[ωB97M-V/SMD//B3LYP-D4 with no outer waters and a literature proton hydration energy] the aqueous equilibrium [MoO2F3(H2O)]⁻ ⇌ [MoO2F3(OH)]²⁻ + H⁺ (remark: this method missed its lab check; the method's mean absolute error on like measurements is 4.1 log units): pKa at 25 °C = 9.3, standard Gibbs energy of reaction at 25 °C = 53.1 kJ/mol
[HSE06] an O vacancy near the interface of amorphous SiO2 on amorphous InGaZnO4 (model 2), 5.7 Å into the amorphous SiO2 from interface 1, at a site bonded to 2 Si (remark: one site in one model; this method missed its lab check; includes rebonding): mass-weighted displacement ΔQ between the charge states (+2/0) = 22.9 amu^½ Å
[PBE0-D3(BJ)] gas-phase reaction Hf(N(CH3)2)4 → Hf(N(CH3)2)3 + N(CH3)2 (remark: not checked against measurements): reaction enthalpy at 298 K = 374.2 kJ/mol, reaction entropy at 298 K and 1 bar = 185 J/(mol K)
[r²SCAN+rVV10] Sn(NMe2)4 adsorbed on bare NiAl(110), adsorbed as the whole molecule, 1.08 per square nanometre (remark: this method missed its lab check; partly dissociated, with a bond stretched by over 18%): adsorption energy (negative if bound) = -3.33 eV
[RPBE//rev-vdW-DF2] dissociation of adsorbed CCHCCH₂O into adsorbed CCHCCHO and H on Ru(101̄1): activation barrier from the adsorbed reactant = 0.38 eV
[transition-state theory on r²SCAN+rVV10] amorphous Si₃N₄ surface with 4.3 NH₂ nm⁻² and 4.3 NH nm⁻², (cyclopentadienyl)tris(dimethylamido)hafnium adsorbed on a full inhibitor layer of benzenethiol (bound by PhSH + NH2* → C6H5S* + NH3; 3.4 per nm²), less one molecule per cell,, lateral cell area: 1.16 nm² (remark: not checked against measurements; one patch of a glass that a learned potential made; the slab has a lower form; with estimated vibrations): Arrhenius activation energy of molecular desorption (250 °C) = 0.75 eV, log10 of the prefactor of molecular desorption in s⁻¹ (250 °C) = 19.1, log10 of the rate constant of molecular desorption in s⁻¹ (150 °C) = 10.1, log10 of the rate constant of molecular desorption in s⁻¹ (250 °C) = 11.8, log10 of the rate constant of molecular desorption in s⁻¹ (350 °C) = 13.0
[PBE0-D3(BJ)//ωB97X-D3(BJ)] the gas-phase ligand exchange Rh(acac)(cod) + Si2H6 → RhH(cod) + CH3C(O)CHC(CH3)OSiH2SiH3, acac: acetylacetonate, cod: 1,5-cyclooctadiene (remark: not checked against measurements): reaction enthalpy at 298 K = 146.8 kJ/mol
[transition-state theory on HSE06-D3(BJ)//r²SCAN+rVV10] OH-terminated amorphous SiO₂ (4.1 OH nm⁻²), bis(cyclopentadienyl)dimethylhafnium adsorbed on a full inhibitor layer of bis(dimethylamino)dimethylsilane (bound by SiMe2(NMe2)2 + H* → SiC4H12N* + C2H7N; 2.1 per nm²), at a gas pressure of 10 Pa, in a 1.45 nm² simulation cell (remark: not checked against measurements; one patch of a glass that a learned potential made; the slab has a lower form; with estimated vibrations): log10 of the equilibrium fractional coverage by the intact molecule, ignoring reactions (250 °C) = -5.9
[HSE06-D3(BJ)//r²SCAN+rVV10] uncovered amorphous HfO₂ surface, ligand transfer O* + TiF4 → O-TiF3* + F*, which hands F to a top Hf atom (originally bonded to 5 O), lateral cell area of 1.19 nm² (remark: not checked against measurements; a higher saddle may lie on the way; one patch of a glass that a learned potential made): transition-state energy (relative to the separated reactants) = -2.32 eV, reverse barrier = 0.08 eV
[r²SCAN+rVV10] otherwise H-passivated Si(001)-(2×1) surface, gain peak (mostly the symmetric Si-H stretch of SiH2 bonded to Cl and Sn) in the infrared difference spectrum (after less before, reacting groups only, field normal to the surface, 20 cm-1 line width) of the step SiH2Cl2(g) → SiH2Cl* + Cl* (at the two atoms of one dimer (bare Si and bare Sn)), lateral cell size 2.4 nm² (remark: not checked against measurements; this method's intensities are noisy on Si and Ge, and weak ones by twofold or more; the product may have lower forms): infrared intensity gained (per cell, as that of one line of the same height) = 14 km/mol
[PBEsol ΔSCF on r²SCAN geometries] m-phase HfO₂(010) film between TiN(001) contacts with 7.5 added oxygen atoms per square nanometer, added Al atom (bonded to 5 O at 1.82 to 1.87 Å; 3.4 Å into the monoclinic HfO2(010) from the electrode's outer plane) at Al on Hf's site (3.4 Å into the monoclinic HfO2(010) from the electrode's outer plane) in a stack (remark: atoms' shifts narrowly missed their lab check; one small model of the interface; the oxide's binding energies are probably too high): core-level Al 2p binding energy (from the Fermi level, calibrated to one measured line) = 74.25 eV
[ωB97X-D3(BJ)] gaseous In(CH2tBu)Cl2⁺, doublet, cation of: dichloro(neopentyl)indium (remark: the ion is at best metastable): Hirshfeld charge on the In atom = 0.74 e, Hirshfeld charge on the neopentyl ligand = 0.48 e, Hirshfeld charge on each Cl atom = -0.12 e, Hirshfeld spin population on the In atom = 0.14, Hirshfeld spin population on the neopentyl ligand = 0.70, Hirshfeld spin population on each Cl atom = 0.07